Simulation summary

Calculations on an O atom (bonded to 1 In and 2 Ga at 1.85 to 2.13 Å) in amorphous In-Ga-Zn-O (In:Ga:Zn = 1:3:2) (melt-quench model no. 7, without defects) with r2SCAN with semicore states (remark: such values missed their lab check; a learned potential made the glass) yield a quadrupole coupling C_Q of ¹⁷O of 5.52 MHz.
Calculations on an O atom (bonded to 1 In and 3 Zn; to 3 Zn without the defect; 3.25 Å from the defect) at interstitial H (charge -1; as a hydroxyl; nearest metals Zn at 2.4 Å, Ga at 2.6 Å, In at 2.6 Å, In at 2.7 Å and Ga at 2.9 Å) in amorphous InGaZnO4 of low density (5.24 g/cm³) with HSE06 on r2SCAN geometries (remark: such values missed their lab check; a learned potential made the glass; metals trap two of the electrons, and in HSE06 such forms are almost never as stable as charge +1) yield a quadrupole coupling C_Q of ¹⁷O of 1.16 MHz.
Calculations on an O atom (bonded to 2 In and 1 Zn; 3.60 Å from the defect) at interstitial H (charge -1; as H on metal; nearest metals In at 1.9 Å, In at 2.0 Å, In at 2.8 Å, In at 3.1 Å and In at 3.4 Å) in amorphous In-Ga-Zn oxide (In:Ga:Zn = 2:2:1) with HSE06 on r2SCAN geometries (remark: such values missed their lab check; a learned potential made the glass; usually not the lowest form at this charge) yield a quadrupole coupling C_Q of ¹⁷O of 6.77 MHz.
Calculations on an O atom (bonded to 2 In and 2 Zn at 1.97 to 2.23 Å) in a-InZnO (In:Zn = 1:1) (melt-quench model no. 4, without defects) with LAK on r2SCAN geometries (remark: such values missed their lab check; a learned potential made the glass) yield a quadrupole coupling C_Q of ¹⁷O of -1.97 MHz.
Calculations on an O atom (bonded to 2 In, 2 Ga and 1 Zn at 1.97 to 2.45 Å) in amorphous In-Ga-Zn-O (In:Ga:Zn = 2:1:1) (melt-quench model no. 4, without defects) with r2SCAN (remark: such values missed their lab check; a learned potential made the glass; the sign means little, as η is near 1) yield a quadrupole coupling C_Q of ¹⁷O of 2.82 MHz and a field-gradient asymmetry η of 0.98.
Calculations on an O atom (bonded to 2 Ga and 1 Zn; 2.13 Å from the defect) at interstitial H (charge +1; as a hydroxyl; nearest metals Ga at 2.3 Å, Zn at 2.5 Å, Ga at 2.5 Å, Ga at 2.5 Å and Zn at 2.8 Å) in amorphous In-Ga-Zn-O (In:Ga:Zn = 1:4:1) with r2SCAN (remark: such values missed their lab check; a learned potential made the glass) yield a quadrupole coupling C_Q of ¹⁷O of 4.64 MHz and a field-gradient asymmetry η of 0.80.
With r2SCAN, we obtain for an O atom (bonded to 2 In and 1 Ga; 3.79 Å from the defect) at interstitial H (charge -1; as a hydroxyl; nearest metals Ga at 2.4 Å, In at 2.7 Å, In at 2.8 Å, In at 2.8 Å and In at 3.2 Å) in a-InGaO (In:Ga = 2:1) (remark: such values missed their lab check; a learned potential made the glass; it may ionize in a larger cell; metals trap two of the electrons, and in HSE06 such forms are almost never as stable as charge +1) a quadrupole coupling C_Q of ¹⁷O of 5.16 MHz and a field-gradient asymmetry η of 0.45.
With HSE06 on r2SCAN geometries, we obtain for an O atom (bonded to 1 Ga and 3 Zn; 3.16 Å from the defect) at an O vacancy holding two H (charge +2; as one H on metal and a hydroxyl; the missing O was bonded to 1 Ga and 3 Zn; nearest metals Ga at 1.8 Å, Zn at 2.1 Å, Zn at 2.3 Å, Zn at 2.8 Å and Zn at 3.3 Å) in amorphous In-Ga-Zn-O (In:Ga:Zn = 1:3:6) (remark: such values missed their lab check; a learned potential made the glass; the structure isn't a minimum in HSE06) a quadrupole coupling C_Q of ¹⁷O of 3.78 MHz.